Fe$_{3}$CoAl$_{4}$ (I4/mmm); r2SCAN; shear modulus of elasticity 88 GPa; elastic modulus 217 GPa
Sc$_{5}$MgIn$_{3}$ (P6$_{3}$/mcm), (10-11) facet; r2SCAN (remark: perhaps lowered by a distortion); surface energy 1.3 J m-2
ordered Sc$_{0.5}$In$_{0.5}$N (Pmc2$_{1}$); G0W0@r²SCAN, before the exciton; computed E$_{g}$ (G0W0, no excitonic correction) 2.78 eV
Rb$_{2}$GeP$_{2}$ (Ibam); G0W0@r²SCAN, before the exciton; computed E$_{g}$ (G0W0, no excitonic correction) 2.37 eV
Ta$_{3}$Ga$_{2}$ (P4/mbm), (221) facet; r2SCAN; WF 4.5 eV
RaGe$_{6}$N$_{8}$ (Imm2); r2SCAN; ΔE$_{f}$ -0.3 eV per atom
corundum-type Mg$_{4}$Nb$_{2}$O$_{9}$; HSE06; largest eigenvalue of the κ$_{l}$ tensor at 300 K (HSE06 + BTE) 7.47 W m⁻¹ K⁻¹
Cu$_{2}$MgSiTeSe$_{3}$ (Cm); r2SCAN; computed VBM–CBM gap 1.1 eV
Cu$_{2}$NiO$_{3}$ (Pmmn), (001) facet; r²SCAN+U; E$_{vac}$ − E$_{VBM}$ 4.3 eV
HfZr$_{5}$C$_{5}$ (C2/m); r2SCAN; average volume per atom 14 A^3/atom
sapphire (Al$_{2}$O$_{3}$); r2SCAN; mean sound velocity (Debye average) 7.11 km s⁻¹; fastest elastic wave speed in any crystal direction 11.31 km s⁻¹; minimum sound velocity over all directions 5.83 km s⁻¹; polycrystalline specific acoustic impedance ρv_L 43.6 MRayl; Cahill minimum thermal conductivity κ$_{min}$ at 300 K 1.80 W m⁻¹ K⁻¹
LiLa2RuO6 (P21/c), gap: G0W0, wavelength: 365, period: 100, width: 30, height: 150; Meep, on r²SCAN with the gap of VASP's G0W0@r²SCAN; WGP extinction ratio at 365 nm 4.1 dB; wire-grid transmission for the passed polarisation at 365 nm 89 %
BiGaSe3 (P21/m), (101) surface; r²SCAN+rVV10; surface energy 0.2 J m-2
MgSiAsP (I2$_{1}$2$_{1}$2$_{1}$); r2SCAN; r2SCAN-BTE κ$_{l}$ ∥ a at 300 K 17.44 W m⁻¹ K⁻¹; lattice thermal conductivity along the b axis at 300 K (BTE, r2SCAN) 19.11 W m⁻¹ K⁻¹; c-axis phonon thermal conductivity κ$_{ph}$ at T = 300 K (Boltzmann transport equation, r²SCAN meta-GGA) 16.45 W m⁻¹ K⁻¹; phonon mean-free-path at a normalised accumulated thermal conductivity of 0.5 at 300 K (Peierls–Boltzmann equation, r²SCAN) 200.2 nm; Tr(κ$_{L}$)/3 of the isotopically pure material at 300 K (BTE, r2SCAN functional) 17.92 W m⁻¹ K⁻¹; four-phonon (4ph) share of scattering among the phonons responsible for heat transport at 300 K from the Peierls–Boltzmann equation in r2SCAN 7.1 %
Na2In2GeS6 (Cc), (010) surface; r²SCAN+rVV10 (remark: perhaps lowered by a distortion); surface energy 0.5 J m-2
Zr$_{2}$CoSi$_{2}$ (C2/m); r2SCAN; mass per unit volume 6.18 g cm⁻³; E$_{hull}$ (compound itself excluded from the hull) -7 meV atom⁻¹; E$_{coh}$ 5.98 eV per atom; density of states at the Fermi energy 0.37 per eV per atom
TiRhZn (P4/nmm); r2SCAN; mass per unit volume 8.34 g cm⁻³; E$_{coh}$ 4.44 eV per atom; density of states at the Fermi energy 0.515 per eV per atom
CoRuF$_{6}$ (R-3), gap: own, wavelength: 193, period: 100, width: 30, height: 150; r²SCAN, with independent particles; refractive index n of the film at 193 nm 1.86; k (film, λ = 193 nm) 0.37
NaBaSi (Cmcm); isotropic Eliashberg theory in r²SCAN; superconducting T$_{c}$ within the isotropic approximation to Eliashberg theory 0.0 K
B20 RuSi; r2SCAN; LTC in the direction of easiest heat flow at 300 K from the phonon Boltzmann equation at the r2SCAN level 16.02 W m⁻¹ K⁻¹
Ga$_{2}$Te$_{5}$ (C2/m); HSE06, on the structure from r²SCAN+rVV10, of the electrons alone, at long wavelengths; birefringence Δn calculated with HSE06 1.194; HSE06 refractive index 3.420
Cu$_{2}$MgO$_{4}$ (I4$_{1}$/amd); r²SCAN+U; bulk modulus K 84 GPa
rock-salt YS; r2SCAN; r2SCAN resistivity of a square wire of width 8 nm at 300 K 32.9 μΩ cm
Ba$_{4}$Te$_{2}$I$_{3}$ (P-3m1); vdW-DF-cx; net spin moment 0.0 μB/atom
SrCaCoN$_{2}$ (C2/m); r2SCAN; phonon mean-free-path at a normalised accumulated thermal conductivity of 0.5 at 300 K (Peierls–Boltzmann equation, r²SCAN) 19.1 nm; four-phonon (4ph) share of scattering among the phonons responsible for heat transport at 300 K from the Peierls–Boltzmann equation in r2SCAN 6.8 %
Ruddlesden-Popper Ba$_{2}$ZrO$_{4}$; DD-r²SCANH with spin-orbit coupling; E$_{g}$^dir − E$_{g}$ (DD-r2SCANH) 0.17 eV
W$_{2}$Co$_{3}$P (P6$_{3}$/mmc); r2SCAN; bulk modulus K 322 GPa
HfNb2Mo (Immm); r²SCAN+rVV10; ΔE$_{f}$ -0.1 eV per atom
chalcopyrite MgSiP$_{2}$; Boltzmann equation in r²SCAN+rVV10; coherence fraction κ$_{C}$/(κ$_{P}$ + κ$_{C}$) at 300 K in vdW-corrected r2SCAN 0.98 %; κ$_{L}$,max/κ$_{L}$,min at 300 K (r2SCAN, BTE) 1.05; minimum over directions of the lattice thermal conductivity κ$_{l}$ at 300 K from r2SCAN Boltzmann transport 24.73 W m⁻¹ K⁻¹; mode-averaged phonon linewidth normalized by frequency at 300 K in r2SCAN with van der Waals corrections 0.6 %; Tr(κ$_{L}$)/3 at 300 K from DFT (r2SCAN) and the Boltzmann transport equation 25.47 W m⁻¹ K⁻¹
K$_{2}$O$_{8}$RbTbV$_{2}$ (P-3m1); HSE06 (remark: 4f levels left out); computed VBM–CBM gap 5.0 eV
orthorhombic Bi$_{2}$SiO$_{5}$ (Cmc2$_{1}$); HSE06; computed VBM–CBM gap 4.0 eV
rock-salt ThN (Fm-3m); r2SCAN; net spin moment 0.0 μB/atom